When Ca on the Ni site (CaNi) in NiAl (nickel monoaluminide) (No. 221) is calculated with optB86b-vdW on r2SCAN geometries (remark: not checked against measurements; may not be converged with the cell's size), the solution energy of Ca relative to bulk Ca and bulk Ni is 3.74 eV. When a missing O atom next to F on the O site (VO–FO) in hexagonal lanthanum oxide (No. 164) (in its lowest form at each charge) is calculated with DD-r2SCAN (remark: the spin is unsure; not checked against measurements), the ΔV_rel (q = -2, E_F = E_V) is 8.9 Å³ and the relaxation volume for q = -2, E_F at the CBM is 7.9 Å³. When an H atom (of a hydroxyl; nearest O at 0.976 and 1.99 Å; its O has Zn at 2.07 Å (which has 4 O), Zn at 2.09 Å (4 O), Zn at 2.20 Å (4 O)) at interstitial H (charge -1; as a hydroxyl; nearest metals Zn at 2.5 Å, Zn at 2.6 Å, Zn at 2.6 Å, In at 2.7 Å and In at 2.7 Å) in amorphous In-Zn oxide (In:Zn = 1:2) is calculated with DFT (r2SCAN) (remark: such values missed their lab check, which had only other elements; a learned potential made the glass; it may ionize in a larger cell; metals trap two of the electrons, and in HSE06 such forms are almost never as stable as charge +1; includes a lasting rearrangement of the glass), the ²H quadrupole coupling constant C_Q is 0.266 MHz and the electric field gradient asymmetry parameter is 0.01. When Ar at the coincidence interface of Cu(111) with Ta-terminated trigonal Ta2N(0001) (one solute atom per 0.72 nm², matched at 13:9 surface cells, rotated by 13.9°, Ta2N strained by -1.2% and -1.2%) is calculated with DFT-PBEsol (remark: the same calculation in r2SCAN missed its lab check; an idealized interface, with no sites tried inside the Ta2N; the conductor would break within itself first), the effect of solute on work of separation, per solute atom, Rice-Wang (positive = cohesion-enhancing, negative = embrittling), Ta2N-side fracture surface carrying the solute is -5.49 eV.